{"compound": "monoclinic HfPtSe3Te", "space_group": "Cm, #8", "system": "atomically thin sheet, 1 ML", "method": "rVV10", "cleavage energy [J/m2]": 0.48}
{"compound": "monoclinic BiSb3O2S4", "space_group": "Cm, #8", "method": "evGW0@PBEsol", "median energy of the optical transitions [eV]": 4.284}
{"compound": "monoclinic AgAuS", "space_group": "P21/m, #11", "method": "evGW0@r2SCAN", "theoretical widest gap near the Fermi level [eV]": 0.748, "theoretical gap between filled and empty levels [eV]": 0.748}
{"compound": "orthorhombic Cu3VSe2S2", "space_group": "Cmm2, #35", "method": "DFT-PBEsol", "theoretical band gap [eV]": 0.87}
{"compound": "orthorhombic Y2AgSe", "space_group": "Cmcm, #63", "method": "BLYP", "remark": "doubtful: it includes the strain energy of another functional's geometry", "formation energy [eV/atom]": -1.07}
{"compound": "tetragonal RhCu3", "space_group": "I4/mmm, #139", "system": "(100) surface, 7.3 Å thick film", "method": "vdW-DF3-opt1", "remark": "doubtful: it includes the strain energy of another functional's geometry", "surface energy [J/m2]": 2.10}
{"compound": "tetragonal Hf5SnSb2", "space_group": "I4/mcm, #140", "system": "(101) surface, 5.0 Å thick film", "method": "DFT-r2SCAN", "density of states within about 0.2 eV of the Fermi level [states/eV per atom]": 0.839}
{"compound": "trigonal MgLaPt2Al2", "space_group": "P-3m1, #164", "system": "Mn(Mg) center, substituted fraction x = 1/6", "method": "rMS-RPBEl", "density of states within about 0.4 eV of the Fermi level [states/eV per atom]": 0.562, "spin polarisation near the Fermi level [%]": -4.20, "net spin moment of the cell [μB]": 3.581, "largest spin moment on one atom [μB]": 3.756}
{"compound": "Cu2Al", "system": "(001)-cut slab, thickness: approx. 11 Å", "method": "DFT-HSE06", "density of states within about 0.2 eV of the Fermi level [states/eV per atom]": 0.214}
{"compound": "cubic K2Pb2O3", "space_group": "I213, #199", "system": "Sn(Pb) center, substituted fraction x = 1/8", "method": "SCAN", "remark": "doubtful: it includes the strain energy of another functional's geometry", "substitution energy [eV]": -0.67}
{"compound": "orthorhombic Mn3FeNi12", "space_group": "Cmmm, #65", "system": "neutral H(i) center, 32-atom supercell, elemental reference states", "method": "DFT (LDA)", "remark": "doubtful: it includes the strain energy of another functional's geometry", "formation energy [eV]": -0.50}
{"compound": "tetragonal Y4BiTe3", "space_group": "I4/mmm, #139", "method": "DFT-PBEsol", "formation energy [eV/atom]": -1.29}